## rhombohedral Ba₂Pt₃ intermetallic (space group R3̄m, rhombohedral)
r2SCAN results
magnetic moment per atom: 0.0 μB/atom

## cubic titanium tantalum carbide Ti₇TaC₈ (space group Fm3̄m, cubic)
r2SCAN results
modulus of rigidity (G): 206 GPa
Young's modulus of elasticity: 494 GPa

## Th2Co2Tl (space group Cmmm)
r2SCAN results
mean atomic volume: 22 Å³/atom

## (101̄4)-oriented rhombohedral hafnium tantalum carbide HfTaC₂ surface (space group R3̄m, rhombohedral)
RPBE results
remark: on (10−14), O next to Hf, H to C and Hf
RPBE activation energy for H₂O* dissociation: 0.40 eV
RPBE energy of the H₂O dissociation transition state relative to the gas-phase molecule and clean surface: -0.02 eV

## fcc Ca (space group Fm-3m)
revTPSS results
magnetic moment per atom: 0.0 μB/atom

## tetragonal rubidium nickel fluoride Rb₂NiF₄ (space group I4/mmm, tetragonal)
r2SCAN (on a learned potential's structures, which DFT didn't relax again where its forces were small, with any size correction from that potential's own relaxations) results
remark: here with no correction for the supercell's size
Em (F vacancy, 3D): 1.195 eV

## NbH (space group Cccm)
r2SCAN results
elongation of the crystal's equilibrium form: 1.02
flatness of the crystal's equilibrium form: 1.08
proportion of the equilibrium particle surface occupied by the dominant facet type: 38.5 %
mean specific surface energy of the Wulff polyhedron: 2.09 J m⁻²
formation energy E_f of 5 nm NPs: -0.109 eV per atom
ECS sphericity: 0.95

## (001)-oriented tetragonal thorium ruthenium silicide ThRu₂Si₂ surface (space group I4/mmm, tetragonal)
the study of adsorption in the RPA (on RPBE's orbitals and structures) results
RPA energy of atop CO relative to its most stable non-atop site: 0.13 eV

## cubic neodymium selenide Nd₇Se₈ (space group Fm3̄m, cubic)
r2SCAN+rVV10 results
mean atomic volume: 28 Å³/atom

## Ruddlesden–Popper Ba₃Zr₂O₇
G0W0 with spin-orbit coupling results
theoretical band gap: 5.2 eV

## orthorhombic Ca₂Cl₃F (space group Ibam, orthorhombic)
r2SCAN+rVV10 results
magnetic moment per atom: 0.0 μB/atom

## tetragonal lanthanum telluride La₁₀Te₁₉ (space group P4₂/n, tetragonal)
r2SCAN+rVV10 results
K0: 56 GPa

## (101̄1)-oriented hexagonal gallium hafnium nitride GaHf₄N₃ surface (space group P6₃/mmc, hexagonal)
r2SCAN results
γ_surf: 2.1 J m⁻²

## (100)-oriented monoclinic ordered ZnSnSb₁.₅As₀.₅ surface (space group C2, monoclinic)
r2SCAN results
remark: on (100), next to Sb and Sn
dissociative chemisorption energy of H₂ with fragments on neighbouring sites at the r²SCAN level: 0.62 eV

## MgGa2GeN4 (space group I-42m), interstitial Cu
the study of a defect (r2SCAN, against HSE06's band edges) results
E_form (mid-gap Fermi level, growth conditions favoring the defect): 3.61 eV
formation energy of the interstitial with the Fermi level at midgap, referenced to the pure element: 3.56 eV

## (101̄0)-oriented hexagonal Co₂SbTe surface (space group P6̄m2, hexagonal)
r2SCAN+rVV10 results
γ_surf: 1.0 J m⁻²